Calculations on MgPd3O4 (P-43n) with HSE06 yield a computed band gap of 0.82 eV.
Experimentally, SnSe (Pnma) has a density of 6.18 g/cm³ (theoretical (fully dense) density) and a cohesive energy of 619 kJ/mol (heats of formation). With r2SCAN, we obtain for tin(II) selenide (SnSe) (Pmmn) a density of 5.92 g/cm³, an energy above competing phases of 45 meV/atom, a cohesive energy of 3.30 eV/atom and a states at Fermi level of 0.01 per eV per atom.
Calculations on Y6Pd2Sn (Immm) with r2SCAN yield a net moment of 0.00 μB per atom.
With r2SCAN+rVV10, we obtain for Ir2OSe2 (Pbcn) an energy of formation of -0.36 eV per atom.